DFT results

Task: estimate the BEEF-vdW result for Co2 Ge2 Y1 (I4/mmm) (biaxial ε<sub>∥</sub> = +1.5%, (001) plane).
Answer: DOS near E<sub>F</sub> (about ±0.2 eV) 0.839 states/eV per atom, strain-induced change in total energy 4.014 meV/atom and average in-plane stress (tensile positive) 2.587 GPa

Q: What does PET-OMAD-S (machine-learned potential) give for Ta3NbHf2C6 (P3m1)?
A: The volume is 11.3 A^3/atom.

Q: What does LDA give for Cu1 Pt2 Ta1 (Pmmm)?
A: The DOS near E<sub>F</sub> (about ±0.2 eV) is 0.470 states/eV per atom and the average Fermi velocity is 5.866 10⁵ m/s.

Task: estimate the r2SCAN result for ordered Zr<sub>0.5</sub>Ti<sub>0.5</sub>SiO<sub>4</sub> (Immm).
Answer: volume 9.7 A^3/atom